Calculated properties

Crystal	System	Theory	Remark	Result
fluorinated (001) surface of monoclinic HfO2 with a bridging F coverage of 7.6 nm⁻²	C atom (bonded to 2 H, C and Zn) of intact adsorbed ZnEt2, adsorption density 0.95 nm⁻²	PBEsol ΔSCF on r2SCAN+rVV10 geometries	not checked against measurements; one of several forms of this termination; the surface is metastable, as it has a lower form	C 1s CLS relative to C bonded to 2 H, C and Zn in gas-phase DEZ -0.42 eV
hydroxylated α-cristobalite SiO2(101) (single silanols, 4.9 OH/nm²)	C atom (in a molecule with no bond to the surface; bonded to 3 H and N) of intact adsorbed MeNH2, adsorption density 0.61 nm⁻²	HSE06 ΔSCF on r2SCAN+rVV10 geometries	not checked against measurements	core-level C 1s binding-energy shift (relative to C bonded to 3 H and N in gaseous MeNH2) -0.04 eV